LaMoN3 [Ama2] / HSE / theoretical direct band gap 1.933 eV